Calculated properties

Formula, Symmetry, System, Method, Remark, Result
Nb3S5, P1, "Zr substituting for Nb (site 3 of 6), 1 in 12", HSE06 hybrid DFT, -, calculated E_LUMO − E_HOMO 0.000 eV
chalcopyrite AlAgSe2, -, "Sb atom occupying a Se lattice site, substituted fraction x = 1/16", r2SCAN meta-GGA, -, calculated E_LUMO − E_HOMO 0.401 eV
SnAg2MgTe4, "I-4, No. 82", -, DFT-LDA, -, calculated E_LUMO − E_HOMO 0.141 eV
Sn3Ge5Si4, Cm, "C substituting for Ge (site 5 of 5), 1 in 15", TM, -, calculated E_LUMO − E_HOMO 0.000 eV
ε-FeSi, -, "Ag atom occupying a Fe lattice site, substituted fraction x = 1/32", DFT (PBEsol), "doubtful: the moment doesn't fit the electron count, so bands are partly filled on this k-mesh", calculated E_LUMO − E_HOMO 0.000 eV
Li2GeZrSe4, "P2/m, No. 10", -, BEEF-vdW, -, calculated E_LUMO − E_HOMO 0.000 eV
GaCuMg2S4, "I-42m, No. 121", "Pt atom occupying a Cu lattice site, substituted fraction x = 1/5", evGW0@r2SCAN, -, calculated E_LUMO − E_HOMO 1.701 eV
PtGa2In6O8, "Fm-3m, No. 225", "Cd atom occupying an In lattice site, substituted fraction x = 1/12", LC-ωPBE, doubtful, calculated E_LUMO − E_HOMO 4.698 eV
stannite-type ZnCu2GeSe4, -, -, r2SCAN-L, -, calculated E_LUMO − E_HOMO 0.000 eV
InLaSr, "P63/mmc, No. 194", "neutral In antisite on the Sr site, 36 atoms per supercell", HSE06 hybrid DFT, -, calculated E_LUMO − E_HOMO 0.000 eV
InAs, "P42/mnm, No. 136", "neutral vacant In site, 32 atoms per supercell", PBEsol+D3, -, calculated E_LUMO − E_HOMO 0.000 eV
AlGa5PSb5, "P1, No. 1", "Sn atom occupying a Sb lattice site (site 5 of 5), substituted fraction x = 1/10", HSE06 hybrid DFT, -, calculated E_LUMO − E_HOMO 0.000 eV
FeAc2N3, "Immm, No. 71", "Ti atom occupying a Fe lattice site, substituted fraction x = 1/6", DFT (PBEsol), "doubtful: the moment doesn't fit the electron count, so bands are partly filled on this k-mesh", calculated E_LUMO − E_HOMO 0.000 eV
Ba2FeGe2O7, P-421m, "Bi substituting for Ge, 1 in 8", HISS, -, calculated E_LUMO − E_HOMO 3.370 eV; total magnetic moment per cell 17 Bohr magnetons; highest spin magnetic moment among all atomic sites 3.937 Bohr magnetons
Sn2Pt2NbSc, "Pmn21, No. 31", "neutral Sc self-interstitial, 24 atoms per supercell", HSE06 hybrid DFT, "doubtful: the moment doesn't fit the electron count, so bands are partly filled on this k-mesh", calculated E_LUMO − E_HOMO 0.000 eV; total magnetic moment per cell 2 Bohr magnetons; highest spin magnetic moment among all atomic sites 1.146 Bohr magnetons
Sn5GeSe6, "C2/m, No. 12", "neutral vacant Se site (site 1 of 2), 36 atoms per supercell", GAM, -, calculated E_LUMO − E_HOMO 0.000 eV
kesterite ZnCu2GeS4, "I-4, No. 82", "Ti atom occupying a Zn lattice site, substituted fraction x = 1/4", HISS, -, calculated E_LUMO − E_HOMO 1.634 eV; total magnetic moment per cell 2 Bohr magnetons; highest spin magnetic moment among all atomic sites 1.486 Bohr magnetons
wolframite-type MgMoO4, P2/c, "P substituting for Mg, 1 in 4", HSE06 hybrid DFT, -, calculated E_LUMO − E_HOMO 1.589 eV; total magnetic moment per cell 3 Bohr magnetons; highest spin magnetic moment among all atomic sites 1.160 Bohr magnetons
Au2Cs3I, "P4/mmm, No. 123", "neutral vacant Cs site (next to 4 Au, 6 Cs and 4 I), 24 atoms per supercell", DFT (PBEsol), -, calculated E_LUMO − E_HOMO 0.000 eV
SnSr2O4, "P42/ncm, No. 138", "vanadium atom occupying a Sn lattice site, substituted fraction x = 1/4", HSE06 hybrid DFT, -, calculated E_LUMO − E_HOMO 3.059 eV; total magnetic moment per cell 1 Bohr magnetons; highest spin magnetic moment among all atomic sites 0.848 Bohr magnetons
GaInS2Se, "Cm, No. 8", "Br atom occupying a S lattice site (next to 1 Ga and 2 In), substituted fraction x = 1/12", DFT-LDA, -, calculated E_LUMO − E_HOMO 0.000 eV
SnZrHf2Se8, "P2/m, No. 10", "Sb atom occupying a Se lattice site (site 3 of 4), substituted fraction x = 1/16", optB86b-vdW, -, calculated E_LUMO − E_HOMO 0.000 eV
Ga7PAs2Sb4, Imm2, "neutral Sb-on-As antisite (site 1 of 2), 28-atom cell", DFT (PBEsol), -, calculated E_LUMO − E_HOMO 0.153 eV
In4PAsSb2, "I-42m, No. 121", "neutral P self-interstitial, 32 atoms per supercell", DFT (PBEsol), -, calculated E_LUMO − E_HOMO 0.000 eV